Computed values

| compound | case | theory | remark | defect-induced C 1s BE shift in the initial-state approximation (one atom, 1.3 Å from the defect center) [eV] | defect-induced initial-state Si 2p binding-energy shift for one atom 1.8 Å from the defect center (lower-valued of 2 site types at that distance) [eV] | defect-induced Si 2p XPS binding energy shift in the initial-state approximation for the one atom of the higher-valued of 2 types located 1.8 Å from the center of the defect [eV] | defect-induced ΔEB(Si 2p) (initial state, averaged over 2 atoms 2.6 Å from the defect center) [eV] | defect-induced ΔEB(C 1s) (initial state, averaged over 2 atoms 2.7 Å from the defect center) [eV] | defect-induced ΔEB(C 1s) (initial state, averaged over 2 atoms 2.8 Å from the defect center) [eV] |
|---|---|---|---|---|---|---|---|---|---|
| SiO2 on the polar faces of 4H-SiC | interstitial C (charge +1; spin moment 1 μB; 6.8 Å into the 4H-SiC from the interface at the Si face (0001) of 4H-SiC; nearest its centre are C at 0.0 Å, C at 1.3 Å and Si at 1.8 Å) in a stack | PBEsol on HSE06 geometries | atoms' shifts narrowly missed their lab check; one small model of the interface | 1.10 | 0.37 | 0.53 | 0.46 | 0.46 | 0.29 |